First-principles data

| crystal | space group | system | theory | remark | result |
|---|---|---|---|---|---|
| antifluorite Mg$_{2}$C | - | - | vdW-DF-cx | - | VRH shear modulus G 75.98 GPa; E$_{VRH}$ 176.9 GPa; single-crystal elastic constant C11 265.2 GPa; single-crystal elastic constant C12 -0.89 GPa; single-crystal elastic constant C44 51.27 GPa |
| Ca$_{2}$BO$_{3}$F | R$\bar{3}$c, no. 167 | - | PBEsol | - | VRH shear modulus G 8.28 GPa; E$_{VRH}$ 23.66 GPa; single-crystal elastic constant C11 80.15 GPa; single-crystal elastic constant C12 43.11 GPa; single-crystal elastic constant C13 44.68 GPa |
| Hf2VPt | P4/mmm | - | BEEF-vdW | doubtful: differences from other cells or methods may come from unequal k-meshes, smearings or other settings | VRH shear modulus G 56.72 GPa; E$_{VRH}$ 151.9 GPa; single-crystal elastic constant C11 205.6 GPa; single-crystal elastic constant C12 148.8 GPa; single-crystal elastic constant C13 119.9 GPa; single-crystal elastic constant C33 226.3 GPa |
| Cu$_{3}$CoFe$_{4}$B$_{4}$ | Amm2, no. 38 | - | PET-OMat-S (machine-learned potential) | - | VRH shear modulus G 94.32 GPa; E$_{VRH}$ 244.2 GPa; ν (Hill average) 0.294; speed of sound (longitudinal, polycrystalline) 6.445 km/s; aggregate shear-wave velocity V$_{S}$ 3.478 km/s; Debye temperature (elastic) 552.4 K |
| Ca2CrO3Cl | P4/nmm | - | LDA | - | VRH shear modulus G 57.80 GPa; E$_{VRH}$ 143.9 GPa; single-crystal elastic constant C11 230.1 GPa; single-crystal elastic constant C12 64.99 GPa; single-crystal elastic constant C13 52.25 GPa; single-crystal elastic constant C33 107.1 GPa |
| Pb$_{2}$AgLiTe$_{2}$F$_{2}$ | P$\bar{4}$m2, no. 115 | - | PBEsol | - | VRH shear modulus G 20.36 GPa; E$_{VRH}$ 54.21 GPa; single-crystal elastic constant C11 88.19 GPa; single-crystal elastic constant C12 40.43 GPa; single-crystal elastic constant C13 43.12 GPa |
| AlLu$_{4}$Mg$_{3}$ | P4/mmm, no. 123 | fixed Mg$_{3}$Sc$_{4}$Al cell | SevenNet-0 (machine-learned potential) | - | VRH shear modulus G 21.16 GPa; E$_{VRH}$ 58.04 GPa; single-crystal elastic constant C11 89.87 GPa; single-crystal elastic constant C12 65.89 GPa; single-crystal elastic constant C13 68.08 GPa; single-crystal elastic constant C33 92.73 GPa |
| GaIn$_{3}$As$_{3}$Sb | Amm2, no. 38 | - | SOGGA11 | - | VRH shear modulus G 18.47 GPa; E$_{VRH}$ 49.78 GPa; ν (Hill average) 0.347; calculated Vickers hardness (empirical relation) 2.789 GPa; speed of sound (longitudinal, polycrystalline) 3.807 km/s; aggregate shear-wave velocity V$_{S}$ 1.840 km/s |
| CuAgSn6 | R-3 | - | SevenNet-l3i5 (machine-learned potential) | - | VRH shear modulus G 5.86 GPa; E$_{VRH}$ 16.91 GPa; single-crystal elastic constant C11 65.66 GPa; single-crystal elastic constant C12 54.29 GPa; single-crystal elastic constant C13 44.62 GPa; single-crystal elastic constant C33 49.81 GPa |
| Ba2AlSnP | P21/m | - | PET-OMat-S (machine-learned potential) | - | VRH shear modulus G 15.43 GPa; E$_{VRH}$ 38.98 GPa; ν (Hill average) 0.264; speed of sound (longitudinal, polycrystalline) 3.386 km/s; aggregate shear-wave velocity V$_{S}$ 1.919 km/s; Debye temperature (elastic) 192.8 K |
| CdTlKSiS$_{4}$ | I222, no. 23 | - | PET-OMat-S+D3(BJ) (machine-learned potential) | - | VRH shear modulus G 13.25 GPa; E$_{VRH}$ 35.05 GPa; ν (Hill average) 0.323; speed of sound (longitudinal, polycrystalline) 3.361 km/s; aggregate shear-wave velocity V$_{S}$ 1.719 km/s; Debye temperature (elastic) 199.6 K |
| Fe$_{4}$CrV$_{5}$ | P4/mmm, no. 123 | - | SevenNet-l3i5 (machine-learned potential) | - | VRH shear modulus G 37.55 GPa; E$_{VRH}$ 106.9 GPa; single-crystal elastic constant C11 298.8 GPa; single-crystal elastic constant C12 189.3 GPa; single-crystal elastic constant C13 196.3 GPa; single-crystal elastic constant C33 335.1 GPa |